Simulation summary

formula; symmetry; functional; result
Ir3OsSb3Te2S3; R3; r2SCAN+rVV10; formation energy -0.4 eV per atom
Zr5Al3C; P63/mcm; DFT (r2SCAN); "elongation of the equilibrium shape 1.05; flatness of the equilibrium shape 1; share of the equilibrium shape on its main form of face 32 %; mean surface energy of the equilibrium shape 1.82 J/m²; formation energy of a 5 nm particle -0.305 eV per atom; sphericity of the equilibrium shape 0.97"